| compound | space group | system | theory | remark | result |
|---|---|---|---|---|---|
| ZrCu2Sn (10-10) | P63/mmc | 11.1 Å film | HSE | doubtful: it includes the strain energy of another functional's geometry | γ_surf 1.83 J/m^2 |
| In3SbS6 (010) | P21/m | 3.8 Å film | r²SCAN | - | theoretical bandgap energy 2.24 eV |
| Mn3P | Cmcm | (001) surface, 8.6 Å film | r²SCAN | not the ground state | density of states within about 0.2 eV of the Fermi energy 0.553 states/eV per atom; spin polarisation of the electronic states near the Fermi level -1.28 %; maximum spin magnetic moment on a single atom 4.033 Bohr magnetons |
| TiMo3 | Cmmm | neutral Ti vacancy, 36-atom cell | HISS | - | density of states within about 0.4 eV of the Fermi energy 0.532 states/eV per atom |
| Fe2CoPd3 | P4/mmm | (110) surface, 7.5 Å film | EAM (force field) | - | γ_surf 1.73 J/m^2 |
| L12 TiAl3 | Pm-3m | Mo-on-Ti substitution, 1 in 8 | r2SCAN+SOC | doubtful: it includes the strain energy of another functional's geometry | energy of substitution 1.20 eV |
| InAl3As4 (11-20) | P3m1 | 8.2 Å film | GGA-PBEsol | - | electron affinity χ 3.85 eV |
| K2WO3S | P-1 | Ta substituting for W, 1 in 4 | TASK | - | total spin moment per cell 1 Bohr magnetons; maximum spin magnetic moment on a single atom 0.374 Bohr magnetons |
| TiTaO4 | P2/c | (010) surface, 16.9 Å film | HSE | doubtful | theoretical bandgap energy 1.65 eV |
| KBiSTe | R3m | (11-20) surface, 8.6 Å film | SG4 | - | valence band maximum below the vacuum level 4.31 eV |
| Ti5Ga11 | P4mm | Mo substituting for Ti (site 1 of 5), 10% Mo | r²SCAN | - | density of states within about 0.4 eV of the Fermi energy 0.400 states/eV per atom |
| FeRhPd (110) | P4/nmm | 3.8 Å film | r²SCAN | - | WF 4.70 eV |
| Pd13Te3 | Fd-3m | Pb-on-Pd substitution (next to 10 Pd and 4 Te), 1 in 26 | optB88-vdW | - | density of states within about 0.4 eV of the Fermi energy 0.645 states/eV per atom |
| YRhNiB2C | I-4m2 | - | HSE | - | theoretical bandgap energy 0.00 eV |
| Sc6AgTe2 | P-62m | - | r2SCAN+rVV10 | - | theoretical bandgap energy 0.00 eV |
| Pb8Se3Te5 | P2/m | - | HSE12 | - | E_onset (α = 10 μm⁻¹) 1.800 eV; power reflection coefficient at 589 nm 55.61 %; n(589 nm) 6.528; extinction coefficient k at 589 nm 1.470; n(193 nm) 0.931; extinction coefficient k at 193 nm 1.339 |
| TiVO4 | Imm2 | (010) surface, 9.4 Å film | HSEsol | - | maximum spin magnetic moment on a single atom 0.936 Bohr magnetons |
| WRhCo2 | Amm2 | neutral Rh on the W site (site 1 of 2), 32-atom cell | GGA-PBEsol | - | density of states within about 0.4 eV of the Fermi energy 0.920 states/eV per atom; spin polarisation of the electronic states near the Fermi level -3.05 %; total spin moment per cell 9.726 Bohr magnetons; maximum spin magnetic moment on a single atom 0.790 Bohr magnetons |
| BaPd6Si4 | P-6m2 | As substituting for Si (8-fold site), 1 in 12 | optB88-vdW | - | density of states within about 0.4 eV of the Fermi energy 0.432 states/eV per atom |
| Cu3Au-type PtNi3 (311) | - | 5.4 Å film | r²SCAN | - | density of states within about 0.2 eV of the Fermi energy 0.715 states/eV per atom; spin polarisation of the electronic states near the Fermi level -61.12 %; maximum spin magnetic moment on a single atom 0.982 Bohr magnetons |
| WAg | Cmme | - | OFR2 | doubtful: it includes the strain energy of another functional's geometry | formation energy per atom 0.33 eV/atom |
| NbPt3 | I4/mmm | - | HSE | - | density of states within about 0.4 eV of the Fermi energy 0.370 states/eV per atom |
| AgCu4F8 | C2/m | neutral Cu vacancy (site 2 of 2), 26-atom cell, from the pure elements | BEEF-vdW | doubtful: it includes the strain energy of another functional's geometry | E_f 0.95 eV |
| Pb4Cd3Te2SSe4 | Cm | - | GGA-PBEsol | - | formation energy per atom -0.43 eV/atom |
| In2AsSb (100) | P4/nmm | 5.7 Å film | GGA-PBEsol | doubtful | density of states within about 0.2 eV of the Fermi energy 0.463 states/eV per atom |
| CdZn3Te4 (010) | Cm | 4.4 Å film | HSE | - | γ_surf 0.20 J/m^2 |
| In2GaAlTe4 (100) | I-42m | 12.4 Å film | HSE | - | electron affinity χ 4.83 eV |
| Rb3As2 | C2/c | - | r²SCAN | - | smallest interatomic separation 2.404 Å |
| TaWMoP3 | P-6m2 | V substituting for Mo, 1 in 6 | HSE | - | density of states within about 0.4 eV of the Fermi energy 0.359 states/eV per atom |
| 1T-NbTe2 | - | isolated sheet, 4 layers | rVV10 | - | WF 4.78 eV |
| RbKS | Pnma | As-on-S substitution, 1 in 8 | GGA-PBEsol | - | total spin moment per cell 1 Bohr magnetons; maximum spin magnetic moment on a single atom 0.628 Bohr magnetons |
| SiSn | P2/m | neutral Si vacancy (site 3 of 3), 24-atom cell | HSE | - | density of states within about 0.4 eV of the Fermi energy 0.183 states/eV per atom |